Simulation summary

r2SCAN+rVV10 with HSE06 band edges gives Li on Mg's site in MgZnSe2 (space group Pmn21) (remark: further charges may be stable) a (−/0) charge transition level above the VBM of 0.53 eV and a (−/0) charge transition level below the CBM of 2.45 eV.

DD-RSH-CAM predicts that lithium-site vanadium in alpha-lithium oxide has a (0/+) charge transition level above the VBM of 6.81 eV, a (0/+) charge transition level below the CBM of 2.30 eV, a (−/0) charge transition level above the VBM of 7.95 eV and a (−/0) charge transition level below the CBM of 1.17 eV.